{"formula": "N2 adsorbed on Ir(100)", "xc": "rev-vdW-DF2", "ΔE_ZPE upon adsorption [eV]": 0.06, "total net Bader charge summed over the adsorbate atoms [e]": -0.17, "ΔΦ upon adsorption (1 adsorbate per 1.19 nm²) [eV]": -0.04, "highest harmonic wavenumber of the adsorbate [1/cm]": 2150}
{"formula": "CH2CHNH2 adsorbed on Al-terminated NiAl(100)", "xc": "rev-vdW-DF2", "ΔE_ZPE upon adsorption [eV]": 0.05, "total net Bader charge summed over the adsorbate atoms [e]": -1.49, "ΔΦ upon adsorption (1 adsorbate per 1.0 nm²) [eV]": -0.54, "highest harmonic wavenumber of the adsorbate [1/cm]": 3335}
{"formula": "HfI4(ads) on HfSi(210) (Si-term., b < c < a)", "xc": "rev-vdW-DF2", "ΔE_ZPE upon adsorption [eV]": 0.01, "total net Bader charge summed over the adsorbate atoms [e]": -0.67, "ΔΦ upon adsorption (1 adsorbate per 1.07 nm²) [eV]": 0.04, "highest harmonic wavenumber of the adsorbate [1/cm]": 153}
{"formula": "CH3F adsorbed on Al/Cu-terminated η2-CuAl(001) (axes b < c < a)", "xc": "rev-vdW-DF2", "ΔE_ZPE upon adsorption [eV]": 0.03, "total net Bader charge summed over the adsorbate atoms [e]": -0.10, "ΔΦ upon adsorption (1 adsorbate per 1.23 nm²) [eV]": -0.61, "highest harmonic wavenumber of the adsorbate [1/cm]": 3087}